With r2SCAN, we obtain for Rh2Ge [P63/mmc] a ΔEf of -0.36 eV per atom.

With r2SCAN, we obtain for In4GaBi [P4/mmm, No. 123] a ΔEf of 0.08 eV per atom.

Calculations on RbCo2Se3 [Cmcm] with r2SCAN yield a ΔEf of -0.60 eV per atom.

Calculations on Sc5Ir4Pt [P4/mmm, No. 123] with r2SCAN yield a ΔEf of -1.15 eV per atom.

Calculations on HfZrCTe [R3m, No. 160] with r2SCAN yield a ΔEf of -0.99 eV per atom.

Calculations on Rb2SnTe2Se [P-1] with r2SCAN+rVV10 yield a ΔEf of -0.91 eV per atom.

With r2SCAN, we obtain for ZrMo3Fe8 [P3m1, No. 156] a ΔEf of 0.08 eV per atom.

Calculations on YTaC2 [Pnma, No. 62] with r2SCAN yield a ΔEf of -0.60 eV per atom.

With r2SCAN, we obtain for La2Au3Zn5 [Ibam, No. 72] a ΔEf of -0.56 eV per atom.

Calculations on CuCoTeO6 [Pc, No. 7] with r2SCAN+U yield a ΔEf of -1.02 eV per atom.

With r2SCAN, we obtain for HfZr2Ir2PdAl3 [Amm2, No. 38] a ΔEf of -0.95 eV per atom.

Calculations on Sc3Zr2 [R-3m, No. 166] with r2SCAN yield a ΔEf of 0.07 eV per atom.

With r2SCAN, we obtain for Cu4Au5Ga [P4/mmm] a ΔEf of -0.05 eV per atom.

With r2SCAN+rVV10, we obtain for Tl2SbF5 [Cmcm, No. 63] a ΔEf of -2.27 eV per atom.

With r2SCAN, we obtain for DyPtF7 [P2_1/c, No. 14] a ΔEf of -2.87 eV per atom.

With r2SCAN, we obtain for Ti3Ni4P4 [Immm] a ΔEf of -0.98 eV per atom.

Calculations on K2CeCrSe4 [P2/m, No. 10] with r2SCAN+rVV10 yield a ΔEf of -1.49 eV per atom.

With r2SCAN, we obtain for VWSn [I4/mmm, No. 139] a ΔEf of -0.01 eV per atom.

With r2SCAN, we obtain for Au14GaSb [Amm2] a ΔEf of 0.03 eV per atom.

Calculations on Ag2MnSbS4 [Pmn21] with r2SCAN yield a ΔEf of -0.36 eV per atom.

Calculations on KOs2O6 [P-1, No. 2] with r2SCAN yield a ΔEf of -1.34 eV per atom.

With r2SCAN, we obtain for YZn2Ga2 [I4/mmm, No. 139] a ΔEf of -0.47 eV per atom.

Calculations on CrSbSe3 [P2_1/m, No. 11] with r2SCAN+rVV10 yield a ΔEf of -0.54 eV per atom.

Calculations on NH4Mg(HSO4)(SO4)·2H2O [P-1, No. 2] with r2SCAN+rVV10 yield a ΔEf of -1.36 eV per atom.

Calculations on Hf3TaZn2 [P4/mmm, No. 123] with r2SCAN yield a ΔEf of -0.13 eV per atom.

Calculations on MoFe5 [F-43m, No. 216] with r2SCAN yield a ΔEf of 0.17 eV per atom.

Calculations on Ra2PuTiO6 [Fm-3m, No. 225] with r2SCAN yield a ΔEf of -3.28 eV per atom.

Calculations on Pd3CuSb [P2_1/m, No. 11] with r2SCAN yield a ΔEf of -0.31 eV per atom.

With r2SCAN, we obtain for TiFe4Sn [F-43m, No. 216] a ΔEf of -0.12 eV per atom.

Calculations on K2Hg2(SO3)Cl4 [P2_1/m, No. 11] with r2SCAN yield a ΔEf of -1.42 eV per atom.

Calculations on Zr2PdCu3Al2 [P3m1] with r2SCAN yield a ΔEf of -0.50 eV per atom.

Calculations on LaMn2P2 [I4/mmm] with r2SCAN yield a ΔEf of -1.05 eV per atom.